LDA on rescaled PBEsol geometries predicts that the triangular-microfaceted close-packed step (B step) between N-terminated (111) terraces of titanium nitride (TiN) in Fm-3m, cubic (one-layer step without reconstruction, taken from a (553) vicinal with 11.2 Å terraces, most stable PBEsol edge at the centre of the chemical potential window, lowest coordination at N (CN 3), 0.67 fewer N per period along the step than bulk and terraces account for) (remark: such dipoles came out smaller than the few measured ones) has an electric dipole moment of one repeat length of step (positive for work function change ΔΦ < 0) of 1.518 D.

PBEsol gives the A-type step on the (111) surface of nickel disilicide (NiSi2) (fluorite structure, unreconstructed, terraces terminated by a complete Si-Ni-Si trilayer, single-layer step, from vicinal (113) with terrace width 5.5 Å, third most stable edge termination in PBEsol at mid-range chemical potentials, lowest-coordinated atom 4-fold Ni, Si deficit of 1 per period relative to bulk plus terraces) (remark: such dipoles came out smaller than the few measured ones) an electric dipole moment of one repeat length of step (positive for work function change ΔΦ < 0) of 0.072 D.

RPBE on rescaled PBEsol geometries gives a step running parallel to [010] on Al-terminated (100) terraces of ruthenium aluminide (RuAl) in Pm-3m, cubic (unreconstructed, one layer high, from the vicinal (401) surface with terraces 11.9 Å wide, second lowest-energy edge termination in PBEsol at midway chemical potentials, whose least coordinated atom is Al with 8 neighbours, with 0.5 fewer Al atoms per period than the crystal and its terraces would have) (remark: such dipoles came out smaller than the few measured ones) an electric dipole moment of one repeat length of step (positive for work function change ΔΦ < 0) of -0.601 D.

r²SCAN+rVV10 on rescaled PBEsol geometries gives the step edge parallel to [1-10] between (110) terraces of molybdenum (Mo) in Im-3m, cubic (obtained from the unreconstructed stepped (5 5 -2) surface with single-layer steps and 7.8 Å terraces) (remark: such dipoles came out smaller than the few measured ones) an electric dipole moment of one repeat length of step (positive for work function change ΔΦ < 0) of 0.442 D.

PBEsol predicts that the step edge parallel to [1-10] between (110) terraces of nickel monoaluminide (NiAl) in Pm-3m, cubic (unreconstructed single-layer step, vicinal (3 3 -1) surface, terrace width 8.6 Å, second most stable edge termination in PBEsol at mid-range chemical potentials, lowest-coordinated atom Ni (CN 7), deficit of 0.5 Al atoms per period relative to bulk and terraces) (remark: rough, as it depends on the slab's thickness; such dipoles came out smaller than the few measured ones) has an electric dipole moment of one repeat length of step (positive for work function change ΔΦ < 0) of 0.115 D.

LDA on rescaled PBEsol geometries gives the [-12-10]-oriented step edge, as found on vicinal surfaces inclined toward (0001), on the (10-11) face of ruthenium (Ru) in P63/mmc, hexagonal (vicinal surface: (30-34), unreconstructed, step height: one layer, terrace width: 15.6 Å, terrace termination: short d12, edge termination: 2nd lowest PBEsol energy, min. CN: 7 (Ru)) (remark: such dipoles came out smaller than the few measured ones) an electric dipole moment of one repeat length of step (positive for work function change ΔΦ < 0) of 0.184 D.

PBEsol predicts that the A-type step on the (111) surface of copper (Cu) in Fm-3m, cubic (obtained from the unreconstructed stepped (112) surface with single-layer steps and 5.8 Å terraces) (remark: such dipoles came out smaller than the few measured ones) has an electric dipole moment of one repeat length of step (positive for work function change ΔΦ < 0) of 0.118 D.

RPBE on rescaled PBEsol geometries predicts that the B step (close-packed, with a triangular microfacet) on the (111) surface of CoSi2 (fluorite structure, unreconstructed, terrace ending in a whole Si-Co-Si layer, one layer high, from the vicinal (331) surface with terraces 7.6 Å wide, second lowest-energy edge termination in PBEsol at midway chemical potentials, whose least coordinated atom is Si with 4 neighbours, with 1 more Si atom per period than the crystal and its terraces would have) (remark: rough, as it depends on the slab's thickness; such dipoles came out smaller than the few measured ones) has an electric dipole moment of one repeat length of step (positive for work function change ΔΦ < 0) of -0.078 D.